- additional Bi atom in F-doped silica glass (SiOF) with 7% F, mean over cells' lowest sites: r²SCAN (remark: not checked against measurements; the glass is a bond-switching model; inside a band) transition level above valence band (+3/+2) -0.08 eV
- ordered Sc0.125Al0.875N (space group Cm), antimony incorporated on the scandium sublattice, an ordered alloy: HSE (remark: a charge may not be stable; the host's gap may be too narrow) transition level above valence band (0/-1) 4.85 eV, transition level below conduction band (0/-1) 0.52 eV, transition level above valence band (-1/-2) 5.02 eV, transition level below conduction band (-1/-2) 0.35 eV